{"formula": "BiMgBaH", "sg": "P3m1", "xc": "r2SCAN shifted to the HSE06 gap+SOC", "refractive index at 589 nm (across c)": 4.11, "refractive index at 589 nm (along c)": 3.56}
{"formula": "Rb3HPo", "sg": "Pm-3m", "xc": "r2SCAN+rVV10", "electrons per atom (filled shells, Rb 4p)": 6.0, "band centre from the valence band top (filled shells, Rb 4p) [eV]": -11.25, "electrons per atom (filled shells, H 1s)": 1.6, "band centre from the valence band top (filled shells, H 1s) [eV]": -1.29, "electrons per atom (filled shells, Po 6p)": 5.3, "band centre from the valence band top (filled shells, Po 6p) [eV]": -0.46}
{"formula": "Np2CrCl8", "sg": "C2/m", "xc": "r2SCAN+U+rVV10 shifted to the HSE06 gap", "refractive index at 589 nm (at 27° from c)": 1.85, "refractive index at 589 nm (at 32° from a)": 1.94, "refractive index at 589 nm (along b)": 2.03}
{"formula": "Tl3ZnBr5", "sg": "I4/mcm", "xc": "r2SCAN+SOC", "valence spin splitting [meV]": 0.00, "valence spin splitting coefficient α [eV Å]": 0.00, "conduction spin splitting [meV]": 0.00, "conduction spin splitting coefficient α [eV Å]": 0.00}
{"formula": "W2AcNaO8", "sg": "I-4", "xc": "r²SCAN", "nearest neighbours (W–O) [Å]": 1.78, "nearest neighbours (Ac–O) [Å]": 2.56, "nearest neighbours (Na–O) [Å]": 2.56}
{"formula": "ScSr2SbO6", "sg": "C2/m", "xc": "r²SCAN", "distance to the next valence band [eV]": 0.07}
{"formula": "Ta4CrSe4", "sg": "Pbam", "xc": "r2SCAN+rVV10", "volume [Å³ per atom]": 22.4}
{"formula": "Al2CoS4", "sg": "Fd-3m", "xc": "r²SCAN", "Curie Weiss temperature [K]": -178}
{"formula": "VSrBaF6", "sg": "P-31c", "xc": "r2SCAN+U", "net moment [μB per atom]": 0.33}
{"formula": "Zn3Cu2Sc2", "sg": "C2/m", "xc": "r²SCAN", "mean Bader charge (Sc) [e]": 1.52, "mean Bader charge (Cu) [e]": -0.95, "mean Bader charge (Zn) [e]": -0.38}
{"formula": "Pd2Ni2Ti2HfAs4", "sg": "Pm", "xc": "r²SCAN", "states at Fermi level with spin-orbit coupling [per eV per atom]": 0.16}
{"formula": "SrZrSe3", "sg": "Pnma", "xc": "r2SCAN+rVV10", "hole mass (along a) [m_e]": 0.29, "hole mass (along b) [m_e]": 0.42, "hole mass (along c) [m_e]": 1.3}
{"formula": "CaAg2TlCl8", "sg": "P2/m", "xc": "r2SCAN+rVV10", "nearest neighbours (Ag–Cl) [Å]": 2.54, "nearest neighbours (Tl–Cl) [Å]": 2.58, "nearest neighbours (Ca–Cl) [Å]": 2.72}
{"formula": "Au4AgCu5", "sg": "P4/mmm", "xc": "r²SCAN", "states at the Fermi level per eV per atom of its element (Cu 3d)": 0.091, "states at the Fermi level per eV per atom of its element (Ag 4d)": 0.046, "states at the Fermi level per eV per atom of its element (Au 5d)": 0.096}
{"formula": "FeDyTeO6", "sg": "P-31c", "xc": "r2SCAN+U", "nearest neighbours (Te–O) [Å]": 1.92, "nearest neighbours (Fe–O) [Å]": 2.02, "nearest neighbours (Dy–O) [Å]": 2.30}
{"formula": "Cu2Ca", "sg": "C2/m", "xc": "r²SCAN", "electrons per atom (filled shells, Cu 3d)": 9.8, "band centre from the Fermi level (filled shells, Cu 3d) [eV]": -3.02}